Computed values

Calculations on the Ti<sub>Zn</sub>-Va<sub>Zn</sub> associate in zinc-blende SZn [F-43m, No. 216] (in the lowest form on its migration path) with r2SCAN (remark: a rival form or path lies close; not checked against measurements) yield a defect relaxation volume for q = 0 of -1.4 Å^3.
Calculations on the mean spectrum of 8 random O atoms in amorphous gallium-zinc oxide (2:1 Ga:Zn) (defect-free, quenched sample 6, 1 eV broadening, energy scale calibrated to ZnO's measured peak) with LAK with a full core hole on r2SCAN geometries (remark: not checked against measurements; a learned potential made the glass) yield an O K-edge XAS cross section at the maximum of the sole peak of 1.06 Mb.
With r2SCAN+rVV10, we obtain for the band of the antisymmetric Mo-Cl stretch of Cl bonded to Mo (the higher in wavenumber of 2 such; one mode per cell) at the reacting site after the step O-MoCl4* + SiH4 → O-MoHCl3* + SiH3Cl (earlier: MoCl5 binds at O-H and loses Cl as HCl) on alpha-cristobalite SiO<sub>2</sub> (101) surface carrying 4.9 × 10¹⁴ single silanols/cm² (1.6 nm² cell) (remark: not checked against measurements; noisy force constants; the product may have lower forms; less sure, as it couples to atoms that were held) an IR band intensity per simulation cell (electric field along the surface normal) of 0.6 km/mol.
With G0W0@ωB97X-D3(BJ)//ωB97X-D3(BJ), we obtain for gaseous RuF2Cl (name: chlorodifluororuthenium) (remark: not checked against measurements) a binding energy of the occupied level numbered 19 from the HOMO, degenerate sets counted once of 17.5 eV, a binding energy of the occupied level numbered 20 from the HOMO, degenerate sets counted once of 24.9 eV, a binding energy of the occupied level numbered 21 from the HOMO, degenerate sets counted once of 35.9 eV and a binding energy of the occupied level numbered 22 from the HOMO, degenerate sets counted once of 36.5 eV.
Calculations on an O atom (neighbours In at 2.07 Å (which has 4 O), Zn at 2.08 Å (4 O), In at 2.16 Å (6 O), In at 2.21 Å (6 O)) in amorphous In-Ga-Zn-O (In:Ga:Zn = 3:1:1) (defect-free, quenched sample 7, 1 eV broadening, energy scale calibrated to ZnO's measured peak) with r2SCAN with half a core hole (remark: such values missed their lab check; a learned potential made the glass) yield a photon energy at which the O K-edge absorption cross section first reaches 0.25 Mb of 531.46 eV, an O K-edge absorption centroid position in the 528–548 eV window of 538.57 eV, a 1st peak energy in O K-XANES (of 3 peaks) of 534.1 eV, an O K-edge photoabsorption peak location (no. 2 of 3) of 537.0 eV and an O K-edge XAS peak energy E<sub>peak</sub> (3rd of 3) of 539.6 eV.
With ωB97M-V/SMD//B3LYP-D4, we obtain for transition state 1 of H<sub>2</sub>F<sub>3</sub>⁻ cleaving the Si-O bond between Si(CH<sub>3</sub>)<sub>2</sub>(OH) and OSiH<sub>3</sub> in an organosilicate low-k dielectric cluster model, in water (3 further explicit waters, etchant at 1 mol/L, associative path; at this point: Si-F forms) a Si-O WBO (bond to leaving group) of 0.59, an IAO-derived charge of the silicon center of 1.68 e, a partial charge on the leaving oxygen from intrinsic atomic orbital analysis of -1.01 e and a WBI(Si–F, forming) of 0.19.
Calculations on a Si vacancy with added 3 H near the interface of SiO2 on the polar faces of 4H-SiC (0.7 Å into the 4H-SiC from interface 1, the Si face, (0001), of 4H-SiC against SiO2) with HSE06 (remark: one site in one model; the passivant doesn't stay bonded at the defect; the defect moves or rebonds away from this site; its rebonding leaves an atom further out short of a bond; its depth differs with its charge) yield an integrated spin density in charge state +5 of 0.00 μB.
Calculations on an Al atom (bonded to C and 2 Cl, and to 2 O of the surface) of intact adsorbed AlMeCl2 on a-HfO<sub>2</sub> with OH coverage of 6.7 nm⁻² (coverage 0.84 per nm²) with r2SCAN ΔSCF on r2SCAN+rVV10 geometries (remark: not checked against measurements; one small patch, and a learned potential made the glass; partly dissociated, with a bond stretched by over 18%) yield a core-level Al 2p3/2 binding-energy shift (relative to Al bonded to C and 2 Cl in gaseous AlMeCl2) of -2.99 eV, an initial-state part of the Al 2p3/2 shift (relative to Al bonded to C and 2 Cl in gaseous AlMeCl2) of -1.86 eV and a final-state (screening) part of the Al 2p3/2 shift (relative to Al bonded to C and 2 Cl in gaseous AlMeCl2) of -1.13 eV.
With LAK ΔSCF on r2SCAN geometries, we obtain for the nearest metal to an H on metal at an O vacancy holding one H (charge +1) in amorphous Ga-Zn oxide (Ga:Zn = 1:1) (remark: not checked against measurements; a learned potential made the glass; without the cell's charged background, about 0.2 eV higher per unit of positive charge) a site-averaged Ga 2p CLS (14 Ga sites, site BE minus mean Ga BE in the defect-free film) of 0.24 eV, a Ga 2p BE shift vs. the defect-free film's Ga mean (lowest of 14 Ga sites) of -0.18 eV and a Ga 2p core-level binding energy shift relative to the Ga average in the defect-free film (maximum over 14 sites where the atom is Ga) of 0.56 eV.
With PBEsol ΔSCF on r2SCAN+rVV10 geometries, we obtain for a surface In atom (bonded to 3 P, and to C of the adsorbate; level with the adsorbate-free surface's top heavy atom) beside the adsorbed product of the step InMe3 → InMe2* + Me* on bare InP(110) (coverage 0.68 per nm²) (remark: its lab check passed, but had no case like this; its calibration, in a metal, may not carry over; the product may have lower forms) an In 3d5/2 BE (vs. E<sub>vac</sub> of the adsorbate-free surface, one-point calibration to experiment) of 448.78 eV.
With RPBE//r2SCAN+rVV10, we obtain for H-adsorbed monolayer MoS<sub>2</sub> at a coverage of 1.4 H nm⁻² (1.40 nm² cell) a change in the vacuum level from the unmodified surface, with potentials aligned deep in the slab of -0.23 eV.
With r2SCAN+rVV10, we obtain for HfO<sub>2</sub>:(La,P) in the polar Pca2₁ phase, on 6.25% and 6.25% of cation sites respectively (stress-free, one quasi-random Hf28La2P2O64 cell, single domain, axis 1 the long one and 3 along the polarization as counted from fluorite) (remark: not checked against measurements; the polar phase is strongly distorted) a piezoelectric modulus d<sub>33</sub> of -5.5 pm/V, a piezoelectric modulus d<sub>31</sub> of 3.8 pm/V, a piezoelectric modulus d<sub>32</sub> of -5.3 pm/V, a piezoelectric modulus d<sub>15</sub> of 6.8 pm/V, a piezoelectric modulus d<sub>24</sub> of 1.1 pm/V and an effective piezoelectric coefficient d33,f of a clamped film along c of -6.04 pm/V.